A Ca-on-Cu substitution (site 1 of 2) in triclinic copper niobium oxide Cu3Nb2O8 (#2) (1 out of 6) was studied in HSE06 (remark: not the ground state), where its calculated HOMO-LUMO gap equals 2.969 eV, its total spin moment per cell equals 5 μ_B and its maximum site-projected spin moment equals 0.769 μ_B.